Calculated properties

We ran ωB97M-V/C-PCM//B3LYP-D4 on Si–Si bond cleavage by water in the Si cluster model Si(SiH3)F2-SiH3 in the aqueous phase (associative reaction in pure water with 6 more waters included explicitly) (remark: this method missed its lab check) and found that its overall free-energy barrier ΔG‡ (25 °C, largest climb from the reactants or any earlier minimum) is 78.9 kJ/mol and its log10 of the Eyring rate constant per bond (s⁻¹) in pure water at 25 °C is -1.0.
When water attack on the SiN_x model cluster Si(NH2)3-NH2 in the aqueous phase with rupture of the Si–N bond (no explicit water beyond the model, etchant concentration 1 mol·L⁻¹, secondary associative path (not the lowest found)) is calculated with r2SCAN-D4/SMD//B3LYP-D4 (remark: this method missed its lab check; ωB97M-V's Si-N barriers are far below those from measured etch rates), the overall free-energy barrier ΔG‡ (25 °C, largest climb from the reactants or any earlier minimum) is 93.5 kJ/mol.
We ran r2SCAN-D4/SMD//B3LYP-D4 on the aqueous cleavage of the Ta-O bond of TaO(OH)2-OTaO(OH)2 (a cluster model of Ta2O5) by HF (1 further explicit water, etchant at 1 mol/L, a path on which the metal first binds the new group) (remark: this method missed its lab check; the metal has fewer neighbors than in many solids, so may react far more easily than its film; the metal may hold too few waters; ωB97M-V's barriers on metals are below measured ones; forms with a further bridge, which can be much lower, were left out) and found that its overall free-energy barrier ΔG‡ (25 °C, largest climb from the reactants or any earlier minimum) is 54.3 kJ/mol and its log10 of the per-bond transition state theory rate in s⁻¹ at 25 °C in 1 M etchant is 3.3.
When the aqueous cleavage of the Si-O bond of Si(OH)3-OTi(OH)3 (a cluster model of a silicate of Ti) by H3PO4 (3 further explicit waters, etchant at 1 mol/L, associative path) is calculated with LC-ωPBE-D3(BJ)/SMD//B3LYP-D4 (remark: this method missed its lab check; the metal has fewer neighbors than in many solids, so may react far more easily than its film; the metal may hold too few waters; forms with a further bridge, which can be much lower, were left out), the overall free-energy barrier ΔG‡ (25 °C, largest climb from the reactants or any earlier minimum) is 54.3 kJ/mol and the log10 of the per-bond transition state theory rate in s⁻¹ at 25 °C in 1 M etchant is 3.3.
When HF2⁻-mediated Zr–O bond scission in the ZrO2 model cluster Zr(OH)F2-OZr(OH)3 in water (3 additional explicit waters, etchant concentration 1 mol/L, via initial coordination of the entering group to the metal) is calculated with r2SCAN-D4/SMD//B3LYP-D4 (remark: this method missed its lab check; the metal has fewer neighbors than in many solids, so may react far more easily than its film; the metal may hold too few waters; ωB97M-V's barriers on metals are below measured ones; forms with a further bridge, which can be much lower, were left out), the overall free-energy barrier ΔG‡ (25 °C, largest climb from the reactants or any earlier minimum) is 42.3 kJ/mol and the log10 of the per-bond transition state theory rate in s⁻¹ at 25 °C in 1 M etchant is 5.4.
When the aqueous oxidation of the Si-As bond of SiF3-AsH2 (a cluster model of arsenic-doped silicon) by HO2⁻ (microsolvated by 3 additional H2O, etchant at 1 M, multistep oxidative route, not the lowest identified) is calculated with PBE0-D3(BJ)/SMD//B3LYP-D4 (remark: this method missed its lab check; rough, as a constrained structure stands in for a saddle), the overall free-energy barrier ΔG‡ (25 °C, largest climb from the reactants or any earlier minimum) is 61.5 kJ/mol.
We ran PBE0-D3(BJ)/SMD//B3LYP-D4 on the aqueous reaction Si(NH2)3-NH2 + F⁻ (Si–N cleavage, SiN_x cluster model) (1 M etchant, 6 more waters treated explicitly, associative channel) (remark: this method missed its lab check; ωB97M-V's Si-N barriers are far below those from measured etch rates) and found that its overall free-energy barrier ΔG‡ (25 °C, largest climb from the reactants or any earlier minimum) is 42.1 kJ/mol and its log10 of the per-bond transition state theory rate in s⁻¹ at 25 °C in 1 M etchant is 5.4.
We ran LC-ωPBE-D3(BJ)/SMD//B3LYP-D4 on cleavage of the Si–O bond in Si(CH3)(OH)2-OSiH3, a molecular model of low-k organosilicate glass, by the HF2⁻ ion in water (1 M etchant, 4 more waters treated explicitly, associative channel) (remark: this method missed its lab check) and found that its overall free-energy barrier ΔG‡ (25 °C, largest climb from the reactants or any earlier minimum) is 60.1 kJ/mol and its log10 of the per-bond transition state theory rate in s⁻¹ at 25 °C in 1 M etchant is 2.3.
When the aqueous cleavage of the Si-N bond of SiCl(OH)2-NHSiH3 (a cluster model of nitride with leftover Cl) by F⁻ (1 M etchant, 3 more waters treated explicitly, associative channel) is calculated with ωB97M-V/SMD//B3LYP-D4 (remark: this method missed its lab check; ωB97M-V's Si-N barriers are far below those from measured etch rates), the overall free-energy barrier ΔG‡ (25 °C, largest climb from the reactants or any earlier minimum) is 78.7 kJ/mol, the log10 of the per-bond transition state theory rate in s⁻¹ at 25 °C in 1 M etchant is -1.0 and the per-bond log_10(k_TST/L mol⁻¹ s⁻¹) at 25 °C in the dilute limit is 1.9.
When the aqueous cleavage of the Si-O bond of Si(OH)2-O in the ring Si(OH)2O(SiH2O)4 (a cluster model of SiO2) by HF with HCl (3 further explicit waters, etchant at 1 mol/L, its parts already together, an alternative to the lowest path found, associative path) is calculated with LC-ωPBE-D3(BJ)/SMD//B3LYP-D4 (remark: this method missed its lab check), the overall free-energy barrier ΔG‡ (25 °C, largest climb from the reactants or any earlier minimum) is 61.1 kJ/mol.
We ran ωB97M-V/SMD//B3LYP-D4 on the aqueous cleavage of the Si-Ge bond of Si(OH)2-Ge on an edge of a ten-atom cage cut from silicon and capped with H, as on a (100) face, with Si elsewhere (a cluster model of SiGe) by HF (1 M etchant, 3 more waters treated explicitly, associative channel, distinct from the lowest-lying path found) (remark: this method missed its lab check; ωB97M-V's barriers for Ge and SiGe are far above those from measured etch rates) and found that its overall free-energy barrier ΔG‡ (25 °C, largest climb from the reactants or any earlier minimum) is 60.8 kJ/mol.
We ran LC-ωPBE-D3(BJ)/SMD//B3LYP-D4 on the aqueous cleavage of the Zr-O bond of Zr(OH)3-OZr(OH)3 (a cluster model of ZrO2) by HF (no further explicit waters, etchant at 1 mol/L, a path on which the metal first binds the new group) (remark: this method missed its lab check; the metal has fewer neighbors than in many solids, so may react far more easily than its film; the metal may hold too few waters; ωB97M-V's barriers on metals are below measured ones; forms with a further bridge, which can be much lower, were left out) and found that its overall free-energy barrier ΔG‡ (25 °C, largest climb from the reactants or any earlier minimum) is 60.5 kJ/mol and its log10 of the per-bond transition state theory rate in s⁻¹ at 25 °C in 1 M etchant is 2.2.
We ran LC-ωPBE-D3(BJ)/SMD//B3LYP-D4 on OH⁻-mediated Si–N bond scission in the SiCN model cluster SiF3-N(CH3)SiH3 in water (1 M etchant, 3 more waters treated explicitly, associative channel, distinct from the lowest-lying path found) (remark: this method missed its lab check; ωB97M-V's Si-N barriers are far below those from measured etch rates) and found that its overall free-energy barrier ΔG‡ (25 °C, largest climb from the reactants or any earlier minimum) is 52.0 kJ/mol.
We ran PBE0-D3(BJ)/SMD//B3LYP-D4 on the aqueous cleavage of the Sn-O bond of Sn(OH)3-OIn(OH)2(H2O) (a cluster model of an oxide of In, Ga, Zn or Sn, such as IGZO or ITO) by H2O2 (keeping its O-O bond) (3 additional explicit waters, etchant concentration 1 mol/L, via initial coordination of the entering group to the metal) (remark: this method missed its lab check; the metal has fewer neighbors than in many solids, so may react far more easily than its film; the metal may hold too few waters; ωB97M-V's barriers on metals are below measured ones; forms with a further bridge, which can be much lower, were left out) and found that its overall free-energy barrier ΔG‡ (25 °C, largest climb from the reactants or any earlier minimum) is 40.9 kJ/mol and its log10 of the per-bond transition state theory rate in s⁻¹ at 25 °C in 1 M etchant is 5.6.
When the aqueous cleavage of the Mo-O bond of MoO2(OH)-OMoO2OH (a cluster model of MoO3) by HF with H3O⁺ (3 further explicit waters, etchant at 1 mol/L, its parts already together, a path on which the metal first binds the new group) is calculated with LC-ωPBE-D3(BJ)/SMD//B3LYP-D4 (remark: this method missed its lab check; rough, as its top isn't a saddle; the metal has fewer neighbors than in many solids, so may react far more easily than its film; the metal may hold too few waters; ωB97M-V's barriers on metals are below measured ones; forms with a further bridge, which can be much lower, were left out), the overall free-energy barrier ΔG‡ (25 °C, largest climb from the reactants or any earlier minimum) is 32.8 kJ/mol and the log10 of the reaction rate per bond in 1/s from the Eyring equation at 25 °C with the preassociated etchant complex at 1 M is 7.0.
When the aqueous SiH3-H + NH2O⁻ reaction (Si-H bond broken) (1 M etchant, 3 more waters treated explicitly, associative channel) is calculated with ωB97M-V/C-PCM//B3LYP-D4 (remark: this method missed its lab check), the overall free-energy barrier ΔG‡ (25 °C, largest climb from the reactants or any earlier minimum) is 62.4 kJ/mol and the log10 of the per-bond transition state theory rate in s⁻¹ at 25 °C in 1 M etchant is 1.9.
We ran ωB97M-V/SMD//B3LYP-D4 on the splitting of the silicon model compound Si(OH)3-Si(SiH3)3 at the Si-Si bond by the F⁻ anion in water (1 M etchant, 3 more waters treated explicitly, associative channel) (remark: this method missed its lab check) and found that its overall free-energy barrier ΔG‡ (25 °C, largest climb from the reactants or any earlier minimum) is 40.8 kJ/mol, its log10 of the per-bond transition state theory rate in s⁻¹ at 25 °C in 1 M etchant is 5.6 and its per-bond log_10(k_TST/L mol⁻¹ s⁻¹) at 25 °C in the dilute limit is 5.6.
We ran r2SCAN-D4/SMD//B3LYP-D4 on the aqueous oxidation of the Si-P bond of SiH2(OH)-PH2 (a cluster model of phosphorus-doped silicon) by peracetic acid with HF (3 further explicit waters, etchant at 1 mol/L, its parts already together, multistep oxidation) (remark: this method missed its lab check; a lower path may exist) and found that its overall free-energy barrier ΔG‡ (25 °C, largest climb from the reactants or any earlier minimum) is 52.7 kJ/mol and its log10 of the reaction rate per bond in 1/s from the Eyring equation at 25 °C with the preassociated etchant complex at 1 M is 3.6.
When the aqueous-phase attack of the H2PO4⁻ ion that cleaves the Si–N bond of Si(NH2)2F-NHSiH3 (a cluster representing silicon nitride) (1 M etchant, 3 more waters treated explicitly, associative channel) is calculated with LC-ωPBE-D3(BJ)/SMD//B3LYP-D4 (remark: this method missed its lab check; probably overstates the barrier, as another protonated group would leave first; rough, as its top isn't a saddle; B3LYP-D4 and ωB97M-V disagree, so the saddle may be misplaced; ωB97M-V's Si-N barriers are far below those from measured etch rates), the maximum Gibbs energy rise from the reactants or any on- or off-path minimum to a later transition state at 25 °C is 72.9 kJ/mol and the log10 of the per-bond transition state theory rate in s⁻¹ at 25 °C in 1 M etchant is 0.0.
When the aqueous cleavage of the Si-O bond of Si(CH3)2(OH)-OSi(OH)3 (a cluster model of a low-k organosilicate) by H3PO4 with H3O⁺ (3 further explicit waters, etchant at 1 mol/L, its parts already together, an alternative to the lowest path found, direct path with no adduct) is calculated with r2SCAN-D4/SMD//B3LYP-D4 (remark: this method missed its lab check), the overall free-energy barrier ΔG‡ (25 °C, largest climb from the reactants or any earlier minimum) is 98.2 kJ/mol.
We ran ωB97M-V/SMD//B3LYP-D4 on the aqueous cleavage of the Ge-O bond of Ge(GeH3)(OH)2-OGeH3 (a cluster model of germanium's native oxide) by F⁻ (1 M etchant, 3 more waters treated explicitly, associative channel) (remark: this method missed its lab check) and found that its overall free-energy barrier ΔG‡ (25 °C, largest climb from the reactants or any earlier minimum) is 76.8 kJ/mol, its log10 of the per-bond transition state theory rate in s⁻¹ at 25 °C in 1 M etchant is -0.7 and its per-bond log_10(k_TST/L mol⁻¹ s⁻¹) at 25 °C in the dilute limit is -0.7.
When the aqueous-phase hydrolysis of the Si-O linkage by water in the Si(OSiH3)(OH)2-OSiH3 cluster representing SiO2 (cluster-continuum, 1 added explicit waters, pure H2O, addition–elimination via an adduct) is calculated with DLPNO-CCSD(T)/CBS//B3LYP-D4 plus ωB97M-V/SMD solvation (remark: this method missed its lab check), the overall free-energy barrier ΔG‡ (25 °C, largest climb from the reactants or any earlier minimum) is 123.1 kJ/mol and the log10 of the Eyring rate constant per bond (s⁻¹) in pure water at 25 °C is -8.8.
When the aqueous-phase hydrolysis of the Hf-O linkage by water in the Hf(OH)3-OHf(OH)3 cluster representing HfO2 (1 extra explicit H2O, pure water, hydrolysis) is calculated with ωB97M-V/SMD//B3LYP-D4 (remark: this method missed its lab check; the metal has fewer neighbors than in many solids, so may react far more easily than its film; the metal may hold too few waters; ωB97M-V's barriers on metals are below measured ones; forms with a further bridge, which can be much lower, were left out), the overall free-energy barrier ΔG‡ (25 °C, largest climb from the reactants or any earlier minimum) is 46.1 kJ/mol and the log10 of the Eyring rate constant per bond (s⁻¹) in pure water at 25 °C is 4.7.
When HO2⁻-mediated Si–H bond oxidation of the Si model cluster SiH(SiH3)2–H in water (with 6 extra water molecules treated explicitly, 1 mol L⁻¹ etchant, oxidation via a multistep mechanism) is calculated with PBE0-D3(BJ)/SMD//B3LYP-D4 (remark: this method missed its lab check), the overall free-energy barrier ΔG‡ (25 °C, largest climb from the reactants or any earlier minimum) is 77.4 kJ/mol and the log10 of the per-bond transition state theory rate in s⁻¹ at 25 °C in 1 M etchant is -0.8.
When the aqueous cleavage of the Si-O bond of Si(CH3)2-O in the ring Si(CH3)2O(SiH2O) (a cluster model of a low-k organosilicate) by water (associative reaction in pure water with 3 more waters included explicitly) is calculated with r2SCAN-D4/SMD//B3LYP-D4 (remark: this method missed its lab check), the overall free-energy barrier ΔG‡ (25 °C, largest climb from the reactants or any earlier minimum) is 45.9 kJ/mol and the log10 of the Eyring rate constant per bond (s⁻¹) in pure water at 25 °C is 4.7.
When the aqueous cleavage of the Ge-O bond of Ge(GeH3)(OH)2-OGeH3 (a cluster model of germanium's native oxide) by water (3 additional explicit water molecules, pure water, associative pathway, not the lowest one found) is calculated with LC-ωPBE-D3(BJ)/SMD//B3LYP-D4 (remark: this method missed its lab check), the overall free-energy barrier ΔG‡ (25 °C, largest climb from the reactants or any earlier minimum) is 93.0 kJ/mol.
We ran ωB97M-V/SMD//B3LYP-D4 on the TiF3-NHTi(OH)3 + HF2⁻ reaction in water (Ti–N cleavage, cluster model of an oxidized Ti nitride surface) (3 additional explicit waters, etchant concentration 1 mol/L, via initial coordination of the entering group to the metal) (remark: this method missed its lab check; the metal has fewer neighbors than in many solids, so may react far more easily than its film; the metal may hold too few waters; ωB97M-V's barriers on metals are below measured ones; forms with a further bridge, which can be much lower, were left out) and found that its overall free-energy barrier ΔG‡ (25 °C, largest climb from the reactants or any earlier minimum) is 49.2 kJ/mol and its log10 of the per-bond transition state theory rate in s⁻¹ at 25 °C in 1 M etchant is 4.2.
We ran ωB97M-V/C-PCM//B3LYP-D4 on the Si–O bond-breaking reaction of the OH⁻ anion with the silylated oxide or low-κ film model cluster Si(OH)3-OSi(CH3)3 in water (1 M etchant, 3 more waters treated explicitly, associative channel) (remark: this method missed its lab check) and found that its overall free-energy barrier ΔG‡ (25 °C, largest climb from the reactants or any earlier minimum) is 48.7 kJ/mol and its log10 of the per-bond transition state theory rate in s⁻¹ at 25 °C in 1 M etchant is 4.3.
When the Si–O bond-breaking reaction of the OH⁻ anion with the zirconium silicate cluster SiF3-OZr(OH)3 in water (1 M etchant, 3 more waters treated explicitly, associative channel) is calculated with LC-ωPBE-D3(BJ)/SMD//B3LYP-D4 (remark: this method missed its lab check; the metal has fewer neighbors than in many solids, so may react far more easily than its film; the metal may hold too few waters; forms with a further bridge, which can be much lower, were left out), the overall free-energy barrier ΔG‡ (25 °C, largest climb from the reactants or any earlier minimum) is 45.1 kJ/mol and the log10 of the per-bond transition state theory rate in s⁻¹ at 25 °C in 1 M etchant is 4.9.
When the aqueous oxidation of the Si-Ge bond of SiH2-Ge on an edge of a ten-atom cage cut from silicon and capped with H, as on a (100) face, with Si elsewhere (a cluster model of SiGe) by peracetic acid (microsolvated by 3 additional H2O, etchant at 1 M, multistep oxidative route, not the lowest identified) is calculated with LC-ωPBE-D3(BJ)/SMD//B3LYP-D4 (remark: this method missed its lab check; ωB97M-V's barriers for Ge and SiGe are far above those from measured etch rates), the overall free-energy barrier ΔG‡ (25 °C, largest climb from the reactants or any earlier minimum) is 139.3 kJ/mol.
When the aqueous cleavage of the Ge-Ge bond of Ge(OGeH3)(GeH3)2-GeH3 (a cluster model of germanium under its native oxide) by HF2⁻ (3 further explicit waters, etchant at 1 mol/L, an alternative to the lowest path found, associative path) is calculated with PBE0-D3(BJ)/SMD//B3LYP-D4 (remark: this method missed its lab check; rough, as a constrained structure stands in for a saddle; ωB97M-V's barriers for Ge and SiGe are far above those from measured etch rates), the overall free-energy barrier ΔG‡ (25 °C, largest climb from the reactants or any earlier minimum) is 137.2 kJ/mol.
When the reaction in water in which H2O2, acting with NH3, oxidizes the Ge–Si bond of Ge(OH)3-SiH3 (a molecular model of SiGe) (multi-step oxidation pathway, 3 extra explicit waters, 1 mol L⁻¹ pre-associated etchant) is calculated with LC-ωPBE-D3(BJ)/SMD//B3LYP-D4 (remark: this method missed its lab check; ωB97M-V's barriers for Ge and SiGe are far above those from measured etch rates), the overall free-energy barrier ΔG‡ (25 °C, largest climb from the reactants or any earlier minimum) is 74.6 kJ/mol and the log10 of the reaction rate per bond in 1/s from the Eyring equation at 25 °C with the preassociated etchant complex at 1 M is -0.3.